* thallium cobalt telluride TlCoTe$_{2}$ in P-3m1: r²SCAN density 8.37 g/cm³, energy above competing phases 58 meV/atom, cohesive energy 3.01 eV/atom, states at Fermi level 0.29 per eV per atom
* N3 O1 Ti3 in I-43m: r²SCAN density 4.49 g/cm³, energy above competing phases 58 meV/atom, cohesive energy 6.54 eV/atom, states at Fermi level 0.20 per eV per atom
* indium(III) sulfide (In$_{2}$S$_{3}$) in Fddd: r²SCAN density 4.69 g/cm³, energy above competing phases 34 meV/atom, cohesive energy 3.47 eV/atom [experiment: In2S3 (I41/amd): cohesive energy 3.45 eV per atom (heats of formation); In2S3 (β, I41/amd): density 4.63 g/cm³ (300 K)]
* mercury tin arsenide HgSnAs$_{2}$ in I-42d: r²SCAN density 6.81 g/cm³, energy above competing phases -5 meV/atom, states at Fermi level 0.01 per eV per atom
* intermetallic LiPt$_{2}$Sn$_{3}$ in P6$_{3}$/mmc: r²SCAN density 10.93 g/cm³, energy above competing phases 113 meV/atom, cohesive energy 4.26 eV/atom, states at Fermi level 0.32 per eV per atom
* intermetallic Ta$_{2}$OsIr$_{3}$Zn$_{2}$ in P4$_{2}$/nnm: r²SCAN density 17.61 g/cm³, energy above competing phases 37 meV/atom, cohesive energy 6.52 eV/atom, states at Fermi level 0.29 per eV per atom
* Li3Zr3Se4S2 in Fddd: r²SCAN density 4.90 g/cm³, energy above competing phases 69 meV/atom, cohesive energy 4.72 eV/atom, states at Fermi level 0.35 per eV per atom
* scheelite-type NaSmW$_{2}$O$_{8}$ in I-4: r2SCAN+rVV10 density 7.21 g/cm³, energy above competing phases -38 meV/atom
* CsIn2SbAs in I4mm: r²SCAN density 5.23 g/cm³, energy above competing phases 54 meV/atom, cohesive energy 2.61 eV/atom, states at Fermi level 0.13 per eV per atom
* Mn3 S6 Sb2 in Cmc2$_{1}$: r2SCAN+rVV10 density 4.41 g/cm³, energy above competing phases 42 meV/atom, cohesive energy 3.84 eV/atom
* bismuth iridium telluride BiIrTe$_{6}$ in R-3: r²SCAN density 7.47 g/cm³, energy above competing phases 112 meV/atom, cohesive energy 3.00 eV/atom, states at Fermi level 0.19 per eV per atom
* indium telluride In$_{3}$Te$_{4}$ in R-3m: r2SCAN+rVV10 density 6.55 g/cm³, energy above competing phases 23 meV/atom, cohesive energy 2.97 eV/atom, states at Fermi level 0.18 per eV per atom